Computed values

formula & case & theory & remark & log10 of the rate constant of crossing the barrier in s⁻¹ (from the adsorbed state, 300 °C) & log10 of the rate constant of crossing the barrier in s⁻¹ (from the adsorbed state, 400 °C) \\
\hline
hydroxylated α-cristobalite SiO₂(101) (single silanols, 4.9 OH/nm²) & reaction O-SiHCl2* + N2O → O-SiCl2(OH)* + N2 (oxidant's insertion; following O-H* + SiHCl3 → O-SiHCl2* + HCl; the grafted Si is bonded to one O of the surface), simulation cell of area 1.63 nm² & transition-state theory on HSE06-D3(BJ)//r2SCAN+rVV10 with a CCSD(T) cluster correction & not checked against measurements & -5.4 & -2.7 \\